First-principles data

HSE06 run on Co2NiCuAl4 [Amm2], point defect V_Cu⁰, 32-atom cell, from the pure elements (remark: doubtful: it includes the strain energy of another functional's geometry) finished: defect formation enthalpy ΔHf = 0.01 eV
r²SCAN run on Zr3PdNiCuAl3 [P-6], point defect Zr_i⁰, 27-atom cell, from the pure elements finished: defect formation enthalpy ΔHf = 5.04 eV
HSE06 run on CaMgP [I4/mmm], point defect V_Mg⁰, 30-atom cell, from the pure elements (remark: doubtful: it includes the strain energy of another functional's geometry) finished: defect formation enthalpy ΔHf = 1.02 eV
r²SCAN run on Sr2Cu2SSeF2 [P4mm], point defect Cu_Se⁰, 32-atom cell, from the pure elements (remark: doubtful) finished: defect formation enthalpy ΔHf = 4.19 eV
HSE06 run on Ba2CaMg3 [P4/mmm], point defect B_i⁰, 24-atom cell, from the pure elements (remark: doubtful: it includes the strain energy of another functional's geometry) finished: defect formation enthalpy ΔHf = 1.78 eV
HSE06 run on LaRhGa3 [I4mm], point defect La_Ga⁰ (5-fold site), 25-atom cell, from the pure elements (remark: doubtful: it includes the strain energy of another functional's geometry) finished: defect formation enthalpy ΔHf = 1.27 eV
r²SCAN+SOC run on Pd9CuBi2 [P4/mmm], point defect He_i⁰, 24-atom cell, from the pure elements (remark: doubtful: it includes the strain energy of another functional's geometry) finished: defect formation enthalpy ΔHf = 3.16 eV
LDA run on TiWCoPt [Pmmm], point defect V_Pt⁰, 32-atom cell, from the pure elements (remark: doubtful: it includes the strain energy of another functional's geometry) finished: defect formation enthalpy ΔHf = 4.36 eV
GGA-PBEsol run on Hf2ZrN4 [Cmcm], neutral N vacancy (next to 3 Hf and 2 Zr), 42-atom cell, from the pure elements finished: defect formation enthalpy ΔHf = 2.71 eV
HSE06 run on ZrNb3CN3 [P3m1], point defect C_N⁰ (site 1 of 3), 32-atom cell, from the pure elements (remark: doubtful: it includes the strain energy of another functional's geometry) finished: defect formation enthalpy ΔHf = 1.22 eV
vdW-DF-cx run on ordered Cs2S0.5Se0.5 [R-3m], point defect V_S⁰, 24-atom cell, from the pure elements (remark: doubtful: it includes the strain energy of another functional's geometry) finished: defect formation enthalpy ΔHf = 5.15 eV
r²SCAN run on K2LiAs [Cmcm], point defect As_Li⁰, 32-atom cell, from the pure elements finished: defect formation enthalpy ΔHf = 0.58 eV